Relaxed structures from a DFT study of Zr on Si's site next to interstitial Li in SiO2 (P3221)

They can include metastable forms and reference structures, such as a clean host or a free molecule. Learned potentials proposed many of the starting structures, and made any amorphous part.

A periodic cell (LiO96Si47Zr, charge +1), relaxed in HSE06:
145
Lattice="-12.4556 4.3147 0 -2.4911 -12.9442 0 7.4733 4.3147 10.9336" pbc="T T T"
Si -6.097 -10.721 0.002
Si -8.663 -6.367 0.011
Si -11.183 -2.081 0.041
Si -6.169 -2.077 0.023
Si -8.614 2.145 0.062
Si -13.764 -6.109 0.154
O -12.224 -6.049 0.635
O -12.162 2.489 0.62
O -4.699 -10.396 0.722
O -7.249 -6.136 0.72
O -2.281 -6.107 0.709
O -4.734 -1.875 0.726
O -9.764 -1.784 0.74
O -7.155 2.381 0.684
O -4.765 -6.852 1.106
O -9.779 -6.83 1.072
O -2.216 -2.552 1.121
O -7.261 -2.52 1.124
O -4.665 1.691 1.092
O -12.257 -2.548 1.152
O -9.7 1.766 1.178
O -2.207 -10.824 1.422
Si -6.168 -6.579 1.844
Si -1.234 -6.584 1.84
Si -11.199 -6.544 1.788
Si -8.682 -2.262 1.837
Si -3.64 -2.28 1.84
Si -6.086 1.925 1.806
Si -11.158 2.037 1.814
Si -3.724 -10.763 1.954
O -11.705 -7.922 2.447
O -1.767 -7.933 2.546
O -9.176 -3.63 2.527
O 0.778 -3.634 2.495
O -6.592 0.576 2.518
O -6.67 -7.928 2.563
O -4.111 -3.61 2.624
O -1.66 0.764 2.573
O -11.065 -5.405 2.918
O -6.012 -5.4 2.931
O -3.501 -1.078 2.907
O 1.399 -1.101 2.911
O -5.968 3.097 2.891
O -1.073 -5.438 2.969
O -8.543 -1.121 2.968
O -3.756 -9.618 3.087
Si -7.626 -8.687 3.621
Si -10.096 -4.339 3.643
Si -0.108 -4.34 3.643
Si -7.587 -0.018 3.643
Si -10.106 4.323 3.6
Si -2.68 -8.585 3.707
Si -5.113 -4.297 3.685
Si -2.593 0.018 3.656
O -8.724 -7.666 4.219
O -8.504 1.14 4.28
O 1.429 1.114 4.315
O -3.545 -7.448 4.44
O -10.995 -3.257 4.429
O -6.092 -3.198 4.353
O -1.019 -3.235 4.381
O -3.552 1.083 4.392
O -9.142 -5.098 4.696
O 0.88 -5.025 4.723
O -1.629 -0.691 4.739
O -9.151 3.636 4.705
O -1.712 -9.317 4.769
O -6.703 -0.682 4.817
O -4.222 3.612 4.785
O -4.252 -4.971 4.878
Si -8.738 -6.512 5.345
Si -8.64 2.281 5.413
Si 1.285 2.254 5.443
Si 1.345 -6.362 5.487
Si -6.173 -2.043 5.476
Si -1.125 -2.037 5.452
Si -3.704 2.257 5.493
Si -3.728 -6.327 5.566
O -7.232 -6.427 5.909
O -4.706 -1.791 6.098
O -7.218 2.534 6.125
O -9.689 -1.793 6.212
O 0.295 -1.783 6.161
O -2.279 2.548 6.188
O 2.702 2.518 6.163
O -2.312 -6.04 6.291
O 2.769 -2.512 6.549
O 0.214 1.755 6.538
O -7.264 6.062 6.537
O 0.241 -6.737 6.614
O -2.184 -2.459 6.598
O -4.758 1.781 6.621
O -4.772 -6.832 6.697
O -7.161 -2.495 6.682
Si -6.319 -6.82 7.168
Si -3.634 -2.179 7.225
Si -1.181 -6.533 7.322
Si -8.624 -2.243 7.341
Si 1.365 -2.234 7.276
Si -6.21 2.017 7.276
Si -1.184 2.064 7.268
Si 3.786 2.056 7.264
O -6.727 0.636 7.928
O -4.24 4.737 7.869
O -9.063 -3.646 7.994
O -4.061 -3.551 7.989
O 0.879 -3.6 8.007
O -1.678 0.722 8
O 3.307 0.717 8.015
O -1.624 -7.876 8.072
O -6.523 -5.672 8.283
O -1.074 -5.331 8.441
O 1.477 -1.104 8.413
O -3.564 -1.043 8.361
O -0.98 3.215 8.374
O 3.959 3.234 8.352
O 3.916 -5.434 8.499
O -6.146 3.098 8.475
Si 2.428 -8.652 9.086
Zr -5.473 -4.326 9.128
Li -2.618 -4.306 9.129
Si -0.007 -4.3 9.133
Si -2.606 0.02 9.105
Si 2.371 0.029 9.13
Si -7.651 0.075 9.127
Si -5.155 4.202 9.096
Si -0.074 4.293 9.135
O 3.845 -3.094 9.729
O 1.524 -7.517 9.784
O -1.067 -3.27 9.838
O 1.39 1.11 9.806
O -6.032 5.371 9.776
O -3.544 1.069 9.873
O -1.079 5.329 9.854
O -6.481 -2.963 9.992
O -4.041 -5.098 10.249
O 0.865 -5.031 10.248
O -1.65 -0.731 10.169
O -4.204 3.575 10.236
O 5.819 3.572 10.212
O 3.279 -0.617 10.297
O 0.864 3.623 10.258
O -6.729 -0.426 10.364
Si 3.764 -2.015 10.932
Si 6.303 2.201 10.904

A periodic cell (LiO96Si47Zr, net moment 1 μB), relaxed in HSE06:
145
Lattice="-12.4556 4.3147 0 -2.4911 -12.9442 0 7.4733 4.3147 10.9336" pbc="T T T"
Si -6.066 -10.707 0.002
Si -6.156 -2.097 0.024
Si -11.155 -2.043 0.047
Si -8.585 2.146 0.026
Si -13.755 -6.084 0.057
O -12.218 -6.034 0.579
O -4.66 -10.362 0.694
O -7.249 -6.109 0.724
O -2.279 -6.094 0.702
O -4.734 -1.907 0.748
O -7.116 2.325 0.677
O -12.202 2.424 0.669
O -9.764 -1.737 0.796
O -9.769 -6.831 1.045
O -4.763 -6.837 1.085
O -2.233 -2.62 1.102
O -12.251 -2.536 1.129
O -7.267 -2.522 1.11
O -4.612 1.736 1.125
O -9.673 1.854 1.179
O -2.173 -10.847 1.343
Si -11.202 -6.531 1.733
Si -6.164 -6.572 1.833
Si -1.218 -6.552 1.827
Si -6.056 1.929 1.811
Si -11.131 2.057 1.818
Si -3.671 -10.757 1.907
Si -3.628 -2.31 1.851
Si -8.665 -2.245 1.858
O -11.69 -7.905 2.416
O -6.658 -7.933 2.539
O -9.157 -3.618 2.537
O -6.515 0.57 2.539
O -1.647 0.782 2.527
O -1.752 -7.877 2.572
O -11.579 0.694 2.551
O -4.105 -3.62 2.66
O -11.055 -5.391 2.869
O -6.009 -5.408 2.933
O -1.042 -5.383 2.927
O -3.45 -1.091 2.892
O 1.393 -1.068 2.91
O -5.973 3.113 2.893
O -8.479 -1.12 2.995
O -3.69 -9.622 3.053
Si -7.597 -8.69 3.616
Si -10.091 -4.345 3.63
Si -0.075 -4.316 3.648
Si -2.551 0.024 3.624
Si -10.081 4.339 3.572
Si -2.663 -8.566 3.71
Si -5.12 -4.31 3.709
Si -7.512 -0.02 3.662
O -8.657 -7.657 4.253
O -8.431 1.143 4.29
O 1.478 1.143 4.299
O -10.99 -3.264 4.418
O -6.107 -3.212 4.36
O -0.994 -3.213 4.378
O -3.522 1.066 4.38
O -3.567 -7.479 4.47
O -9.15 -5.111 4.688
O 0.859 -5.043 4.746
O -1.553 -0.658 4.69
O -9.113 3.642 4.665
O -1.68 -9.292 4.764
O -6.621 -0.681 4.826
O -4.175 3.592 4.754
O -4.271 -5.002 4.894
Si -8.706 -6.497 5.372
Si -1.094 -2.002 5.439
Si -8.597 2.302 5.398
Si 1.322 2.276 5.427
Si 1.323 -6.389 5.496
Si -6.159 -2.067 5.501
Si -3.68 2.24 5.482
Si -3.76 -6.352 5.6
O -7.229 -6.359 5.985
O -4.698 -1.88 6.135
O 0.339 -1.765 6.137
O -7.189 2.574 6.134
O -2.256 2.521 6.182
O 2.731 2.548 6.157
O -2.332 -6.055 6.298
O -9.74 -1.806 6.258
O 2.805 -2.49 6.527
O 0.251 1.763 6.511
O -7.255 6.059 6.541
O 0.201 -6.8 6.589
O -7.218 -2.468 6.649
O -2.151 -2.371 6.587
O -4.749 1.772 6.598
O -4.795 -6.855 6.732
Si -6.336 -6.832 7.249
Si -1.195 -6.531 7.326
Si -3.598 -2.172 7.278
Si 1.398 -2.228 7.254
Si -6.193 2.001 7.274
Si -1.143 2.061 7.253
Si 3.801 2.068 7.265
Si -8.64 -2.232 7.368
O -4.29 4.653 7.795
O -6.741 0.615 7.891
O -9.055 -3.642 8.028
O 0.924 -3.599 7.978
O -1.59 0.723 8.009
O 3.301 0.729 8.002
O -1.645 -7.841 8.122
O -3.874 -3.467 8.152
O -3.576 -0.905 8.283
O -1.023 -5.313 8.406
O 1.502 -1.112 8.406
O -0.945 3.211 8.352
O 3.97 3.236 8.36
O -6.555 -5.857 8.486
O 3.887 -5.405 8.51
O -6.126 3.027 8.519
Si 2.442 -8.662 9.111
Zr -5.505 -4.327 9.12
Li -2.584 -4.306 9.143
Si 0.034 -4.293 9.107
Si 2.382 0.029 9.123
Si -7.653 0.094 9.122
Si -2.577 0.053 9.084
Si -5.151 4.179 9.084
Si -0.067 4.274 9.163
O 3.841 -3.052 9.691
O 1.532 -7.536 9.816
O -1 -3.26 9.828
O -6.509 -2.783 9.786
O 1.388 1.086 9.811
O -6.056 5.33 9.761
O -3.466 1.129 9.871
O -1.103 5.193 9.961
O -3.879 -5.181 10.097
O -1.652 -0.741 10.144
O 0.904 -5.032 10.219
O 5.81 3.536 10.234
O -4.178 3.61 10.24
O 0.926 3.596 10.234
O 3.298 -0.593 10.293
O -6.745 -0.332 10.397
Si -1.176 -2.052 10.923
Si 3.773 -2 10.916
Si 6.299 2.153 10.901

A periodic cell (LiO96Si47Zr, charge +1), relaxed in DD-r2SCAN (41.7% exact exchange):
145
Lattice="-12.2604 4.2471 0 -2.4521 -12.7414 0 7.3562 4.2471 10.7833" pbc="T T T"
Si -5.974 -10.533 0.006
Si -8.503 -6.247 0.001
Si -10.981 -2.023 0.032
Si -6.043 -2.014 0.021
Si -13.527 -5.981 0.146
Si -8.453 2.14 0.061
O -11.985 -5.948 0.582
O -6.983 2.343 0.636
O -11.906 2.455 0.562
O -4.559 -10.236 0.675
O -7.079 -6.037 0.667
O -2.189 -5.992 0.662
O -9.548 -1.756 0.685
O -4.597 -1.829 0.673
O -9.574 -6.725 1.083
O -4.63 -6.743 1.122
O -7.082 -2.481 1.145
O -2.118 -2.514 1.133
O -4.529 1.669 1.124
O -12.01 -2.502 1.163
O -9.488 1.736 1.197
O -2.113 -10.652 1.427
Si -11.006 -6.459 1.752
Si -6.048 -6.498 1.812
Si -1.191 -6.491 1.81
Si -3.554 -2.263 1.808
Si -8.517 -2.249 1.805
Si -5.967 1.872 1.784
Si -10.957 1.988 1.782
Si -3.63 -10.617 1.922
O -11.538 -7.83 2.372
O -9.037 -3.618 2.443
O 0.755 -3.611 2.417
O -6.502 0.525 2.449
O -6.577 -7.85 2.478
O -1.75 -7.834 2.474
O -4.063 -3.591 2.541
O -1.624 0.71 2.499
O -10.909 -5.353 2.902
O -5.937 -5.355 2.923
O -3.446 -1.1 2.903
O 1.36 -1.116 2.897
O -5.898 3.008 2.894
O -1.066 -5.381 2.962
O -8.425 -1.144 2.959
O -3.698 -9.505 3.067
Si -9.965 4.26 3.546
Si -7.522 -8.551 3.565
Si -9.952 -4.267 3.582
Si -0.121 -4.259 3.589
Si -5.049 -4.23 3.628
Si -7.486 -0.021 3.592
Si -2.556 0.022 3.603
Si -2.651 -8.444 3.652
O -8.596 -7.503 4.123
O 1.389 1.133 4.224
O -8.385 1.154 4.189
O -3.514 -7.295 4.34
O -10.832 -3.152 4.313
O -6.012 -3.113 4.26
O -1.019 -3.13 4.274
O -3.504 1.115 4.281
O -1.689 -9.125 4.735
O -9.013 -4.975 4.665
O 0.854 -4.89 4.695
O -1.614 -0.627 4.723
O -9.012 3.619 4.663
O -4.166 3.599 4.748
O -4.191 -4.85 4.835
O -6.611 -0.635 4.783
Si -8.575 -6.385 5.266
Si -8.477 2.271 5.333
Si 1.35 -6.232 5.403
Si -6.055 -1.991 5.4
Si -1.085 -1.978 5.379
Si -3.619 2.249 5.41
Si 1.293 2.246 5.367
Si -3.65 -6.203 5.485
O -7.066 -6.319 5.785
O -4.579 -1.757 5.974
O 0.347 -1.754 6.041
O -7.042 2.498 5.999
O 2.727 2.484 6.031
O -9.478 -1.757 6.084
O -2.184 2.519 6.062
O -2.22 -5.943 6.161
O 0.295 -6.638 6.548
O 2.788 -2.46 6.495
O -2.097 -2.424 6.542
O 0.275 1.742 6.491
O -7.085 5.963 6.481
O -4.653 -6.716 6.633
O -6.992 -2.458 6.627
O -4.624 1.746 6.553
Si -6.2 -6.732 7.057
Si -3.559 -2.172 7.121
Si -1.135 -6.454 7.214
Si -8.465 -2.215 7.239
Si 1.371 -2.217 7.177
Si -6.082 1.967 7.167
Si -1.143 2.013 7.167
Si 3.756 2.002 7.159
O -4.177 4.625 7.722
O -4.009 -3.544 7.835
O -6.623 0.595 7.786
O -1.669 0.665 7.835
O -1.612 -7.799 7.914
O -8.932 -3.611 7.855
O 0.87 -3.586 7.86
O 3.244 0.663 7.858
O -6.454 -5.622 8.181
O -3.524 -1.075 8.281
O 1.433 -1.121 8.335
O -0.99 3.121 8.308
O 3.889 3.145 8.271
O 3.84 -5.362 8.404
O -1.056 -5.288 8.353
O -6.051 3.016 8.379
Si 2.378 -8.513 8.962
Zr -5.422 -4.26 9.003
Li -2.584 -4.239 8.994
Si -0.008 -4.236 9.005
Si -2.583 0.018 8.969
Si 2.319 0.033 9
Si -7.54 0.086 8.997
Si -5.081 4.139 8.962
Si -0.092 4.228 9.008
O 1.481 -7.367 9.622
O 3.778 -3.001 9.561
O 1.363 1.143 9.632
O -5.952 5.318 9.601
O -1.054 -3.184 9.662
O -3.504 1.096 9.688
O -1.074 5.298 9.677
O -6.408 -2.864 9.823
O -3.982 -4.968 10.147
O 0.851 -4.914 10.146
O -1.633 -0.675 10.058
O -4.14 3.567 10.122
O 5.729 3.555 10.1
O 3.216 -0.564 10.184
O -6.631 -0.367 10.246
O 0.836 3.614 10.155
Si 6.233 2.185 10.745
Si 3.731 -1.954 10.779

A periodic cell (LiO96Si47Zr, net moment 1 μB), relaxed in DD-r2SCAN (41.7% exact exchange):
145
Lattice="-12.2604 4.2471 0 -2.4521 -12.7414 0 7.3562 4.2471 10.7833" pbc="T T T"
Si -5.966 -10.521 0.007
Si -10.975 -2.002 0.035
Si -6.058 -2.03 0.027
Si -8.451 2.162 0.032
Si -13.531 -5.941 0.065
O -11.996 -5.913 0.551
O -6.963 2.284 0.619
O -11.968 2.369 0.619
O -4.548 -10.198 0.654
O -7.096 -6.02 0.674
O -2.208 -5.971 0.665
O -4.619 -1.852 0.691
O -9.561 -1.733 0.726
O -9.586 -6.716 1.069
O -4.645 -6.73 1.113
O -2.162 -2.585 1.118
O -12.023 -2.493 1.146
O -7.1 -2.498 1.146
O -4.502 1.702 1.151
O -9.478 1.805 1.207
O -2.102 -10.666 1.353
Si -11.028 -6.444 1.716
Si -6.064 -6.496 1.809
Si -1.196 -6.466 1.802
Si -3.57 -2.29 1.819
Si -8.521 -2.244 1.828
Si -5.96 1.87 1.781
Si -10.947 1.99 1.795
Si -3.602 -10.611 1.877
O -11.55 -7.812 2.352
O -1.631 0.723 2.446
O -6.584 -7.859 2.461
O -1.757 -7.793 2.495
O -9.041 -3.613 2.461
O -6.459 0.516 2.463
O -11.42 0.629 2.484
O -4.092 -3.598 2.576
O -5.959 -5.368 2.934
O -10.92 -5.347 2.88
O -1.056 -5.342 2.936
O -3.42 -1.111 2.891
O 1.34 -1.095 2.9
O -5.921 3.018 2.888
O -3.659 -9.516 3.043
O -8.393 -1.146 2.984
Si -9.964 4.27 3.527
Si -7.521 -8.558 3.559
Si -9.965 -4.276 3.585
Si -0.107 -4.247 3.606
Si -7.443 -0.024 3.606
Si -2.534 0.029 3.569
Si -2.653 -8.433 3.656
Si -5.081 -4.244 3.658
O -8.565 -7.497 4.143
O 1.405 1.149 4.22
O -8.346 1.152 4.199
O -10.842 -3.159 4.317
O -6.048 -3.131 4.281
O -1.009 -3.108 4.27
O -3.489 1.104 4.267
O -3.55 -7.324 4.363
O -8.999 3.621 4.635
O -1.679 -9.109 4.733
O -9.034 -4.988 4.672
O 0.808 -4.912 4.74
O -1.554 -0.591 4.669
O -4.155 3.578 4.725
O -6.555 -0.632 4.785
O -4.227 -4.882 4.853
Si -8.565 -6.382 5.291
Si -8.459 2.284 5.325
Si 1.312 -6.261 5.428
Si -6.057 -2.005 5.426
Si -1.066 -1.939 5.363
Si -3.618 2.231 5.401
Si 1.302 2.261 5.36
Si -3.695 -6.231 5.517
O -7.077 -6.286 5.849
O -4.583 -1.827 5.999
O 0.378 -1.733 6.015
O -7.034 2.523 6.009
O 2.731 2.502 6.032
O -9.539 -1.768 6.137
O -2.187 2.504 6.06
O -2.252 -5.97 6.165
O 0.247 -6.705 6.545
O 2.802 -2.445 6.485
O -2.072 -2.333 6.531
O -4.634 1.722 6.532
O 0.283 1.754 6.479
O -7.097 5.948 6.483
O -7.055 -2.415 6.609
O -4.687 -6.752 6.663
Si -6.23 -6.762 7.128
Si -1.17 -6.465 7.225
Si -3.54 -2.188 7.16
Si 1.38 -2.211 7.161
Si -6.084 1.943 7.167
Si -1.136 2.008 7.161
Si 3.752 2.008 7.162
Si -8.492 -2.197 7.277
O -4.234 4.533 7.659
O 0.877 -3.581 7.836
O -6.655 0.573 7.762
O -1.634 0.656 7.83
O -8.924 -3.603 7.9
O -3.852 -3.523 7.929
O 3.223 0.672 7.856
O -1.655 -7.788 7.952
O -3.553 -0.997 8.238
O -1.038 -5.284 8.331
O 1.434 -1.125 8.331
O -0.992 3.102 8.311
O 3.89 3.148 8.273
O -6.503 -5.808 8.352
O 3.786 -5.325 8.425
O -6.049 2.944 8.417
Si 2.383 -8.527 8.989
Zr -5.499 -4.256 8.985
Li -2.587 -4.242 9.01
Si -0.001 -4.233 8.983
Si -2.581 0.032 8.952
Si 2.305 0.036 8.999
Si -7.563 0.11 9.003
Si -5.094 4.108 8.952
Si -0.121 4.213 9.039
O 3.756 -2.954 9.533
O -6.433 -2.672 9.641
O 1.339 1.134 9.632
O -5.999 5.26 9.594
O 1.479 -7.39 9.655
O -1.023 -3.177 9.657
O -3.464 1.133 9.684
O -1.128 5.212 9.747
O -1.642 -0.679 10.042
O -3.863 -4.996 10.055
O 0.861 -4.917 10.12
O 5.712 3.509 10.121
O -4.133 3.586 10.123
O 3.201 -0.539 10.193
O 0.841 3.597 10.158
O -6.664 -0.267 10.287
Si 6.209 2.123 10.746
Si -1.155 -1.999 10.772
Si 3.718 -1.936 10.773

A periodic cell (LiO96Si47Zr, net moment 1 μB), relaxed in r2SCAN:
145
Lattice="-12.2978 4.2601 0 -2.4596 -12.7802 0 7.3787 4.2601 10.8319" pbc="T T T"
Si -5.981 -10.543 0.015
Si -13.568 -5.974 0.045
Si -11.001 -1.987 0.033
Si -6.066 -2.027 0.028
Si -8.472 2.171 0.038
O -12.01 -5.943 0.513
O -4.533 -10.228 0.635
O -2.188 -5.974 0.65
O -6.96 2.3 0.602
O -11.978 2.386 0.602
O -7.089 -6.023 0.651
O -4.602 -1.84 0.672
O -9.558 -1.724 0.702
O -9.589 -6.753 1.087
O -4.632 -6.762 1.144
O -2.14 -2.599 1.155
O -12.032 -2.501 1.171
O -7.09 -2.519 1.176
O -4.491 1.71 1.192
O -9.481 1.796 1.243
O -2.081 -10.737 1.357
Si -11.058 -6.48 1.712
Si -6.079 -6.527 1.815
Si -1.193 -6.491 1.813
Si -8.538 -2.261 1.834
Si -3.576 -2.307 1.831
Si -5.977 1.872 1.799
Si -10.976 1.987 1.808
Si -3.599 -10.669 1.878
O -11.585 -7.866 2.341
O -6.614 -7.914 2.441
O -9.072 -3.653 2.443
O -1.637 0.685 2.43
O -1.763 -7.841 2.487
O -6.485 0.493 2.46
O -11.462 0.604 2.478
O -4.114 -3.644 2.557
O -10.981 -5.378 2.897
O -3.456 -1.137 2.939
O 1.324 -1.115 2.94
O -5.975 3.017 2.932
O -6.007 -5.407 2.973
O -1.087 -5.372 2.977
O -8.442 -1.167 3.018
O -3.67 -9.578 3.068
Si -10.002 4.284 3.545
Si -7.556 -8.58 3.577
Si -10.015 -4.287 3.591
Si -0.126 -4.255 3.627
Si -7.48 -0.025 3.626
Si -2.553 0.028 3.586
Si -2.669 -8.463 3.672
Si -5.109 -4.262 3.671
O -8.598 -7.489 4.153
O -8.395 1.17 4.202
O 1.388 1.172 4.217
O -10.91 -3.143 4.292
O -6.086 -3.126 4.277
O -1.043 -3.094 4.269
O -3.521 1.129 4.258
O -3.593 -7.341 4.363
O -9.081 -4.969 4.717
O -1.563 -0.557 4.72
O -9.024 3.663 4.679
O -1.684 -9.106 4.782
O 0.795 -4.893 4.793
O -6.583 -0.61 4.83
O -4.167 3.619 4.764
O -4.239 -4.874 4.889
Si -8.585 -6.376 5.324
Si 1.316 -6.272 5.443
Si -6.072 -2.007 5.449
Si -1.065 -1.93 5.391
Si -8.475 2.303 5.352
Si -3.62 2.25 5.422
Si 1.315 2.279 5.386
Si -3.703 -6.245 5.541
O -7.077 -6.261 5.874
O -4.572 -1.822 5.999
O 0.407 -1.73 6.018
O -7.024 2.542 6.017
O 2.771 2.519 6.036
O -9.542 -1.771 6.124
O -2.163 2.525 6.062
O -2.234 -5.984 6.167
O 2.842 -2.454 6.541
O 0.315 1.751 6.536
O -7.089 5.962 6.543
O 0.275 -6.751 6.59
O -2.052 -2.341 6.591
O -4.617 1.715 6.58
O -4.681 -6.771 6.719
O -7.055 -2.44 6.657
Si -6.246 -6.767 7.171
Si -3.548 -2.197 7.192
Si 1.392 -2.227 7.193
Si -6.09 1.942 7.2
Si -1.133 2.002 7.192
Si 3.768 2.001 7.198
Si -1.165 -6.504 7.253
Si -8.519 -2.213 7.301
O -4.253 4.544 7.682
O 0.888 -3.625 7.844
O -6.673 0.554 7.782
O -1.646 0.624 7.835
O -8.973 -3.636 7.914
O 3.226 0.638 7.864
O -1.669 -7.848 7.961
O -3.868 -3.552 7.951
O -3.598 -1.009 8.295
O 3.869 3.134 8.343
O -6.541 -5.834 8.431
O -1.046 -5.325 8.387
O 1.407 -1.147 8.392
O -1.024 3.084 8.378
O 3.767 -5.345 8.463
O -6.078 2.943 8.471
Si 2.368 -8.552 9.035
Zr -5.513 -4.269 9.027
Si 0.001 -4.248 9.021
Si -2.604 0.037 8.989
Si 2.299 0.032 9.038
Si -7.595 0.106 9.038
Si -5.12 4.132 8.995
Li -2.59 -4.258 9.051
Si -0.137 4.22 9.082
O 3.753 -2.955 9.565
O -6.478 -2.672 9.636
O -6.054 5.29 9.625
O 1.446 -7.398 9.685
O -1.035 -3.167 9.672
O -3.498 1.167 9.698
O 1.326 1.155 9.655
O -1.156 5.239 9.775
O -3.88 -4.991 10.118
O -1.656 -0.649 10.109
O 0.868 -4.9 10.193
O 5.721 3.55 10.193
O -4.146 3.637 10.189
O 0.84 3.633 10.226
O 3.206 -0.522 10.255
O -6.687 -0.263 10.34
Si -1.151 -1.993 10.815
Si 3.737 -1.935 10.824
Si 6.231 2.142 10.799
